First-principles data

| Compound | Space group | Case | measured | Method | Remark | Result |
|---|---|---|---|---|---|---|
| As2CaNi2O8 | R-3 | - | - | PBE+U | - | magnetic moment 0.00 μB per atom |
| Ca2OF2 | Cmmm | at 1.5 GPa | - | DFT-LDA | doubtful | hole effective mass (harmonic mean over directions) 2.532 m_0 |
| CSnTaV | Pmm2 | - | - | PET-MAD-S 1.6 (machine-learned potential) | - | average volume per atom 17.4 Å³ per atom |
| SnSi3O8 | P3 | - | - | rigid-ion Morse (force field) | - | average volume per atom 18.5 Å³ per atom |
| HfIn2O4Pb | P-3m1 | - | - | DFT (PBE) | doubtful: it includes the strain energy of another functional's geometry | formation energy per atom -1.60 eV/atom |
| Hg2SeTe | P-4m2 | - | - | Stillinger-Weber (force field) | - | Voigt–Reuss–Hill shear modulus 16.10 GPa; Young's modulus (Voigt–Reuss–Hill average) 43.29 GPa; elastic constant C11 69.30 GPa; elastic constant C12 31.13 GPa; elastic constant C13 38.63 GPa; elastic constant C33 62.68 GPa |
| Al2Bi2Te3 | R-3m | - | - | PBE+D3(BJ) | - | formation energy per atom -0.23 eV/atom |
| HfTi3Si4 | Pmmm | - | - | DFT-LDA | - | average volume per atom 14.5 Å³ per atom |
| CN2Ti3 | Immm | ε_biax = -1.2% in the (010) plane | - | WC | - | computed energy band gap 0.00 eV |
| MoN2Zr | P-6m2 | - | - | PET-OMat-S (machine-learned potential) | without LO-TO splitting | highest Γ-point phonon frequency 579 cm⁻¹ |
| CSiTaTi | R3m | - | - | MACE-MPA-0 (machine-learned potential) | - | elastic constant C44 54.04 GPa; ν_H 0.337; polycrystalline P-wave velocity 5.462 km/s; transverse elastic wave velocity in the polycrystal 2.707 km/s; Debye temperature (elastic) 379.6 K |
| Hf2O6PbSr | Fm-3m | - | - | SevenNet-0 (machine-learned potential) | without LO-TO splitting | highest Γ-point phonon frequency 824 cm⁻¹ |
| cubic stannous telluride | - | ε_biax = -1% in the (110) plane | - | PET-MAD-S 1.6 (machine-learned potential) | - | elastic strain energy 1.402 meV per atom; ⟨σ_∥⟩ (tension positive) -0.707 GPa |
| Ga5N8Sc3 | P3m1 | - | - | DFT (PBE) | - | hole effective mass (harmonic mean over directions) 0.647 m_0; Voigt–Reuss–Hill shear modulus 65.96 GPa; Young's modulus (Voigt–Reuss–Hill average) 172.9 GPa; elastic constant C11 260.7 GPa; elastic constant C12 103.5 GPa |
| Ba2O9SrTi3 | P4mm | ε_biax = -0.8% in the (001) plane | - | PET-MAD-S 1.6 (machine-learned potential) | - | elastic strain energy 1.517 meV per atom; ⟨σ_∥⟩ (tension positive) -2.427 GPa |
| rock-salt BaTe | Fm-3m | +1.2% uniaxial strain along [001] | - | r2SCAN meta-GGA | - | elastic strain energy 1.321 meV per atom; uniaxial tensile stress (negative in compression) 0.783 GPa |
| HfSi4Ta3 | Pm | - | - | MS2 | - | N(E) within ~0.2 eV of E_F 0.492 states/eV per atom |
| lanthanum lutetium oxide | P3m1 | uniaxially strained by -0.75% along [11-20] | - | DFT (PBEsol) | - | cell parameter a 3.742 Å; unit-cell parameter c 5.858 Å; density 8.521 g/cm3; average nearest-neighbour interatomic distance 2.253 Å; smallest first-neighbour distance of lanthanum 2.319 Å; longest La–neighbour distance in the first coordination sphere 2.622 Å |
| Mo2Se3Te | P3m1 | uniaxially strained by +1.2% along [11-20] | - | PBE+D3(BJ) | - | cell parameter a 3.335 Å; unit-cell parameter c 12.94 Å; density 7.362 g/cm3; average nearest-neighbour interatomic distance 2.560 Å; smallest first-neighbour distance of molybdenum 2.526 Å; longest Mo–neighbour distance in the first coordination sphere 2.708 Å |
| S2WZr | Pmm2 | uniaxially strained by -3% along [010] | - | PW91 | - | N(E) within ~0.2 eV of E_F 0.515 states/eV per atom; mean Fermi velocity ⟨v_F⟩ 4.673 10⁵ m/s |
| tetragonal caesium superoxide | - | external pressure of 4 GPa | - | r2SCAN meta-GGA | - | lowest zone-center optical phonon frequency (negative if imaginary) 181.3 cm⁻¹ |
| Hg2STe | R-3m | - | - | PET-OMat-S (machine-learned potential) | - | bulk modulus B 52 GPa |
| diamond (carbon) | - | - | smallest direct gap = 7.3 eV (diamond, Γ25'v to Γ15c) | revPBE | - | computed direct band gap 5.582 eV |
| BCr2HoP | Cmcm | - | - | DFT (PBE) | - | formation energy per atom -0.51 eV/atom |